Calculated properties

1. Si(110)–SiO₂ interface, Si dangling bond (backed by two O and one Si) with As in place of the Si (charge 0; 1.5 Å into the amorphous SiO2 from the interface; nearest its centre are As at 0.0 Å, O at 1.8 Å and O at 1.8 Å) in a stack: PBEsol on HSE06 geometries (remark: atoms' shifts narrowly missed their lab check; one small model of the interface) defect-induced O 1s BE shift without final-state effects (mean of 2 atoms 1.8 Å from the defect center) 0.03 eV, initial-state Si 2p binding energy shift due to the defect, for a single atom 2.4 Å from the defect centre 0.20 eV, initial-state Si 2p binding energy shift due to the defect, for a single atom 3.2 Å from the defect centre -0.08 eV, initial-state Si 2p binding energy shift due to the defect, for a single atom 3.3 Å from the defect centre -0.07 eV, defect-induced O 1s BE shift without final-state effects (mean of 2 atoms 3.4 Å from the defect center) 0.06 eV, initial-state Si 2p binding energy shift due to the defect, for a single atom 3.5 Å from the defect centre 0.02 eV
2. all-amorphous SiO₂-on-InGaZnO₄ stack, O vacancy with added Cl (charge +1; 1.5 Å into the amorphous InGaZnO4 from the interface; nearest its centre are Cl at 0.0 Å, In at 2.6 Å and In at 2.6 Å) in a stack: PBEsol on HSE06 geometries (remark: atoms' shifts narrowly missed their lab check; one small model of the interface) initial-state ΔBE(O 1s) due to the defect (avg. of 2 atoms, higher ΔBE of 2 site types 3.4 Å from defect center) 0.45 eV, initial-state Zn 2p binding energy shift due to the defect, for a single atom 3.4 Å from the defect centre 0.21 eV, initial-state O 1s binding energy shift due to the defect, for a single atom 3.6 Å from the defect centre 0.50 eV
3. monoclinic HfO2(001) on amorphous SiO2, O vacancy with 2 Al in place of 2 Hf beside it (charge +2; 1.2 Å into the monoclinic HfO2 from the interface; nearest its centre are O at 2.2 Å, O at 2.2 Å and O at 2.3 Å) in a stack: PBEsol on HSE06 geometries (remark: atoms' shifts narrowly missed their lab check; one small model of the interface; atoms move off their sites) initial-state O 1s binding energy shift due to the defect, for a single atom 3.0 Å from the defect centre 0.57 eV, initial-state Hf 4f binding energy shift due to the defect, for a single atom 3.0 Å from the defect centre 0.49 eV, initial-state O 1s binding energy shift due to the defect, for a single atom 3.3 Å from the defect centre 0.57 eV, initial-state O 1s binding-energy shift caused by the defect (one atom 3.4 Å from the defect's centre, the 4th highest in value of 4 sorts there) -0.18 eV, initial-state contribution to the defect-induced O 1s binding-energy shift ΔE_B of an individual atom 3.4 Å from the defect center (algebraically 3rd highest of 4 distinct shifts at that distance) 0.13 eV, initial-state O 1s BE shift due to the defect for the atom with the 2nd highest of 4 distinct values 3.4 Å from its center 0.27 eV
4. SiO₂/Si₀.₇₅Ge₀.₂₅(001) strained to Si, interstitial H (charge +1; 0.4 Å into the amorphous SiO2 from the interface; nearest its centre are H at 0.0 Å, Si at 1.5 Å and O at 2.4 Å) in a stack: PBEsol on HSE06 geometries (remark: atoms' shifts narrowly missed their lab check; one small model of the interface; the alloy is an ordered stand-in; includes a wider rearrangement of the stack) initial-state O 1s binding energy shift due to the defect, for a single atom 3.8 Å from the defect centre 0.23 eV
5. SiO2 on 4H-SiC(1-100), Si on C's site (charge 0; 0.2 Å into the amorphous SiO2 from the interface; nearest its centre are Si at 0.0 Å, O at 1.6 Å and Si at 2.2 Å) in a stack: PBEsol on HSE06 geometries (remark: atoms' shifts narrowly missed their lab check; one small model of the interface) initial-state O 1s binding energy shift due to the defect, for a single atom 1.6 Å from the defect centre -0.42 eV, defect-induced Si 2p core-level binding energy shift (initial-state approximation, single atom at 2.2 Å from the defect centre, lower-valued of 2 groups there) -0.35 eV, initial-state Si 2p BE shift due to the defect for the atom with the higher of 2 distinct values 2.2 Å from its center -0.23 eV, initial-state Si 2p binding energy shift due to the defect, for a single atom 2.3 Å from the defect centre -0.35 eV, initial-state Si 2p binding energy shift due to the defect, for a single atom 2.8 Å from the defect centre -0.05 eV, initial-state C 1s binding energy shift due to the defect, for a single atom 3.1 Å from the defect centre 0.00 eV
6. all-amorphous Hf₀.₅Zr₀.₅O₂-on-SiO₂ stack, O vacancy (charge 0; 0.3 Å into the amorphous Hf0.5Zr0.5O2 from the interface; nearest its centre are Si at 1.4 Å, Zr at 2.0 Å and O at 2.5 Å) in a stack: PBEsol on HSE06 geometries (remark: atoms' shifts narrowly missed their lab check; one small model of the interface) initial-state O 1s binding energy shift due to the defect, for a single atom 2.8 Å from the defect centre 0.05 eV, initial-state O 1s binding energy shift due to the defect, for a single atom 2.9 Å from the defect centre -0.01 eV, initial-state O 1s binding energy shift due to the defect, for a single atom 3.1 Å from the defect centre -0.03 eV, initial-state O 1s binding energy shift due to the defect, for a single atom 3.2 Å from the defect centre -0.01 eV, initial-state Si 2p binding energy shift due to the defect, for a single atom 3.2 Å from the defect centre -0.18 eV, initial-state Hf 4f binding energy shift due to the defect, for a single atom 3.3 Å from the defect centre -0.09 eV
7. all-amorphous HfO₂-on-InGaZnO₄ stack, interstitial O (charge 0; 0.5 Å into the amorphous HfO2 from the interface; nearest its centre are O at 0.0 Å, O at 1.5 Å and Hf at 2.1 Å) in a stack: PBEsol on HSE06 geometries (remark: atoms' shifts narrowly missed their lab check; one small model of the interface) defect-induced O 1s core-level binding energy shift (initial-state approximation, single atom at 3.4 Å from the defect centre, lower-valued of 2 groups there) -0.11 eV, initial-state O 1s BE shift due to the defect for the atom with the higher of 2 distinct values 3.4 Å from its center 0.00 eV, initial-state Ga 2p binding energy shift due to the defect, for a single atom 3.5 Å from the defect centre -0.02 eV, initial-state O 1s binding energy shift due to the defect, for a single atom 3.7 Å from the defect centre 0.01 eV
8. a-HfO₂/ML-MoS₂, O dangling bond (backed by three Hf) (charge -1; 2.0 Å into the amorphous HfO2 from the interface; nearest its centre are O at 0.0 Å, Hf at 2.2 Å and Hf at 2.2 Å) in a stack: PBEsol on HSE06+D3(BJ) geometries (remark: atoms' shifts narrowly missed their lab check; one small model of the interface) initial-state O 1s binding energy shift due to the defect, for a single atom 0.0 Å from the defect centre -1.52 eV, defect-induced Hf 4f BE shift without final-state effects (mean of 2 atoms 2.2 Å from the defect center) -0.24 eV, initial-state Hf 4f binding energy shift due to the defect, for a single atom 2.3 Å from the defect centre -0.18 eV, initial-state O 1s binding energy shift due to the defect, for a single atom 2.6 Å from the defect centre -0.14 eV, initial-state O 1s binding energy shift due to the defect, for a single atom 2.8 Å from the defect centre -0.21 eV, initial-state O 1s binding energy shift due to the defect, for a single atom 2.9 Å from the defect centre -0.27 eV
9. Al2O3 on 4H-SiC(0001), interstitial H (charge +1; 1.2 Å into the amorphous Al2O3 from the interface at the Si face (0001) of 4H-SiC; nearest its centre are H at 0.0 Å, O at 1.0 Å and Si at 2.3 Å) in a stack: PBEsol on HSE06 geometries (remark: atoms' shifts narrowly missed their lab check; one small model of the interface) initial-state O 1s binding energy shift due to the defect, for a single atom 1.0 Å from the defect centre 3.05 eV, initial-state Si 2p binding energy shift due to the defect, for a single atom 2.3 Å from the defect centre 1.13 eV, initial-state O 1s binding energy shift due to the defect, for a single atom 2.3 Å from the defect centre 0.43 eV, initial-state Al 2p binding energy shift due to the defect, for a single atom 2.4 Å from the defect centre 0.83 eV, initial-state O 1s binding energy shift due to the defect, for a single atom 2.5 Å from the defect centre 0.60 eV, initial-state O 1s binding energy shift due to the defect, for a single atom 2.7 Å from the defect centre 0.41 eV
10. m-ZrO₂(010) with TiN(001) top and bottom electrodes and 5.5 additional O atoms per nm², interstitial F (2.1 Å into the monoclinic ZrO2(010) from the electrode's outer plane; nearest its centre are F at 0.0 Å, Ti at 2.1 Å and Zr at 2.2 Å) in a stack: PBEsol on r2SCAN geometries (remark: atoms' shifts narrowly missed their lab check; one small model of the interface; includes a wider rearrangement of the stack) initial-state O 1s binding energy shift due to the defect, for a single atom 2.7 Å from the defect centre 0.26 eV, initial-state N 1s binding energy shift due to the defect, for a single atom 2.8 Å from the defect centre -0.09 eV, initial-state Ti 2p binding energy shift due to the defect, for a single atom 2.8 Å from the defect centre 0.14 eV, initial-state O 1s binding energy shift due to the defect, for a single atom 3.0 Å from the defect centre -0.01 eV, initial-state Zr 3d binding energy shift due to the defect, for a single atom 3.1 Å from the defect centre -0.13 eV, initial-state O 1s binding energy shift due to the defect, for a single atom 3.3 Å from the defect centre -0.06 eV